Calculated properties

Compound & Symmetry & Case & Method & Remark & Result \\
\hline
clean Ir(111) & - & C atom (bonded to H and 2 C, and to 2 Ir of the surface; C-C 1.47 to 1.51 Å, C-surface Ir 2.21 to 2.54 Å) of intact adsorbed CoCp2, coverage 0.98 per nm² & PBEsol ΔSCF on r2SCAN+rVV10 geometries & not checked against measurements; partly dissociated, with a bond stretched by over 18% & core-level C 1s binding-energy shift (relative to C bonded to 4 H in gaseous CH4, after adding the adsorbate-free surface's work function) -0.79 eV \\
silicon-I & - & substitutional Ga next to substitutional C (Ga$_{\mathrm{Si}}$–C$_{\mathrm{Si}}$), charge -1, atom: C with 3 Si at 1.97 Å and 1 Ga at 2.15 Å, part of the defect & HSE06 ΔSCF on r2SCAN geometries & such values missed their lab check; one k-point can split like atoms by about 0.3 eV & core-level C 1s binding-energy shift (relative to C on Si's site at charge 0) -0.85 eV \\
a-SiO$_{2}$ functionalized with OH at 4.1 groups/nm² & - & C atom (in a molecule with no bond to the surface; bonded to 3 H and C; one of 4 alike) of intact adsorbed SiH3(NiPr2), coverage 0.69 per nm² & HSE06 ΔSCF on r2SCAN+rVV10 geometries & not checked against measurements; one small patch, and a learned potential made the glass; the surface is metastable, as it has a lower form; at best metastable, as a reacted form is lower & core-level C 1s binding-energy shift (relative to C bonded to 3 H and C in gaseous SiH3(NiPr2)) 0.18 eV \\
bare α-Al2O3(0001) & - & C atom (bonded to 3 F and C; one of 2 alike) of intact adsorbed hexafluoroacetylacetone (enol), coverage 0.73 per nm² & HSE06 ΔSCF on r2SCAN+rVV10 geometries & not checked against measurements; at best metastable, as a reacted form is lower; a bond of the surface opens; less sure, as electrons probably drifted into a level that the hole pulls down & core-level C 1s binding-energy shift (relative to C bonded to 3 F and C in gaseous Hhfac, 1.32, 1.34, 1.35 and 1.54 Å from its heavy neighbours) -0.74 eV \\
clean Ru(0001) & - & C atom (bonded to 3 H and Pt) of intact adsorbed Pt(MeCp)Me3, coverage 0.99 per nm² & PBEsol ΔSCF on r2SCAN+rVV10 geometries & not checked against measurements; partly dissociated, with a bond stretched by over 18%; at best metastable, as a reacted form is lower; a charge-transfer final state, so the main line may lie higher & core-level C 1s binding-energy shift (relative to C bonded to 3 H and Pt in gaseous Pt(MeCp)Me3, after adding the adsorbate-free surface's work function) -0.36 eV \\
clean ($\bar{1}$11)-oriented monoclinic HfO$_{2}$ surface & - & C atom (bonded to 3 H and C; one of 2 alike) of intact adsorbed Ru(EtCp)2, coverage 0.76 per nm² & HSE06 ΔSCF on r2SCAN+rVV10 geometries & not checked against measurements & core-level C 1s binding-energy shift (relative to C bonded to 3 H and C in gaseous Ru(EtCp)2) 0.03 eV \\
Mo(110) slab with a p(2×1) array of O adatoms in threefold-coordinated hollows (½ monolayer) & - & C atom (bonded to 2 F and C, and to Mo of the surface; one of 2 alike) of intact adsorbed hexafluorobutadiene, coverage 0.89 per nm² & r2SCAN ΔSCF on r2SCAN+rVV10 geometries & not checked against measurements; a bond of the surface opens & core-level C 1s binding-energy shift (relative to C bonded to 2 F and C in gaseous C4F6, after adding the adsorbate-free surface's work function) -3.34 eV; initial-state part of the C 1s shift (relative to C bonded to 2 F and C in gaseous C4F6, after adding the adsorbate-free surface's work function) -0.64 eV; final-state (screening) part of the C 1s shift (relative to C bonded to 2 F and C in gaseous C4F6, after adding the adsorbate-free surface's work function) -2.70 eV \\
amorphous Si3N4 with 4.3 NH2 and 4.3 NH per nm² & - & C atom (bonded to 2 H, N and C) of intact adsorbed BuNH2, coverage 0.86 per nm² & HSE06 ΔSCF on r2SCAN+rVV10 geometries & not checked against measurements; one small patch, and a learned potential made the glass; the surface is metastable, as it has a lower form; a bond of the surface opens & core-level C 1s binding-energy shift (relative to C bonded to 2 H, N and C in gaseous BuNH2) -0.19 eV \\
clean Rh(111) & - & C atom (bonded to 3 H, and to Rh of the surface) of intact adsorbed AlMe2Cl, coverage 1.01 per nm² & PBEsol ΔSCF on r2SCAN+rVV10 geometries & not checked against measurements; partly dissociated, with a bond stretched by over 18%; at best metastable, as a reacted form is lower & core-level C 1s binding-energy shift (relative to C bonded to 3 H and Al in gaseous AlMe2Cl, after adding the adsorbate-free surface's work function) -1.10 eV \\
O-terminated TiN(111) (1 ML of O on the sites of the next N layer, with H on one third of the O atoms) & - & C atom (in C6H20N3Sn, which has no bond to the surface; bonded to 3 H and N; one of 6 alike) of reacted Sn(NMe2)4 (split into C6H20N3Sn (with H2 from the slab, with no bond to the surface) and C2H7N (with H from the slab, with no bond to the surface)), coverage 1.08 per nm² & r2SCAN ΔSCF on r2SCAN+rVV10 geometries & not checked against measurements; an idealized termination; other products may be lower; the hole is probably overscreened in this small cell & core-level C 1s binding-energy shift (relative to C bonded to 3 H and N in gaseous Sn(NMe2)4, after adding the adsorbate-free surface's work function) -0.93 eV; final-state (screening) part of the C 1s shift (relative to C bonded to 3 H and N in gaseous Sn(NMe2)4, after adding the adsorbate-free surface's work function) -1.14 eV \\
bare NiSi(010), in the setting Pnma, whose b is the shortest axis & - & C atom (bonded to 3 H and N; one of 4 alike) of intact adsorbed SiH2(NMe2)2, coverage 0.89 per nm² & RPBE ΔSCF on r2SCAN+rVV10 geometries & not checked against measurements; the thin slab distorts; the surface is metastable, as it has a lower form; the hole is probably overscreened in this small cell; a charge-transfer final state, so the main line may lie higher & core-level C 1s binding-energy shift (relative to C bonded to 3 H and N in gaseous SiH2(NMe2)2, after adding the adsorbate-free surface's work function) -0.12 eV \\
SiO2 on the polar faces of 4H-SiC & - & C atom (bonded to 1 C at 1.66 Å and 3 Si at 1.92 to 1.93 Å; bonded to the added C; 5.8 Å into the 4H-SiC from the interface at the C face (000-1) of 4H-SiC) at C on Si's site (charge 0; 6.4 Å into the 4H-SiC from the interface at the C face (000-1) of 4H-SiC) in a stack & HSE06 ΔSCF & atoms' shifts narrowly missed their lab check; one small model of the interface & core-level C 1s binding-energy shift (relative to the mean line inside the 4H-SiC without the defect) 0.65 eV \\
cubic carbon & Fd$\bar{3}$m & substitutional Li (Li$_{\mathrm{C}}$), charge -3, atom: C with 3 C at 1.48 Å and 1 Li at 1.73 Å, 1.7 Å from the defect & r2SCAN ΔSCF & such values missed their lab check & core-level C 1s binding-energy shift (relative to the perfect crystal) -5.85 eV; initial-state part of the C 1s shift (relative to the perfect crystal) -5.91 eV; final-state (screening) part of the C 1s shift (relative to the perfect crystal) 0.06 eV \\
diamond-cubic Ge & Fd-3m & C on Ge's site next to P on Ge's site, at the measured lattice, charge -1, atom: C with 3 Ge at 1.94 to 1.95 Å, part of the defect & HSE06 ΔSCF on r2SCAN geometries & such values missed their lab check; one k-point can split like atoms by about 0.3 eV & core-level C 1s binding-energy shift (relative to C on Ge's site at charge 0) -2.03 eV \\
hydroxylated ($\bar{1}$11) surface of monoclinic ZrO$_{2}$ with 4.5 bridging OH groups per nm² & - & C atom (in C9H24N3Zr; bonded to 3 H and C; one of 3 alike) of the adsorbed product of the step O-H* + Zr(NEtMe)4 → O-Zr(NEtMe)3* + HNEtMe, coverage 0.75 per nm² & r2SCAN ΔSCF on r2SCAN+rVV10 geometries & not checked against measurements; the product may have lower forms & core-level C 1s binding-energy shift (relative to C bonded to 3 H and C in gaseous Zr(NEtMe)4) -0.86 eV; initial-state part of the C 1s shift (relative to C bonded to 3 H and C in gaseous Zr(NEtMe)4) 0.22 eV; final-state (screening) part of the C 1s shift (relative to C bonded to 3 H and C in gaseous Zr(NEtMe)4) -1.08 eV \\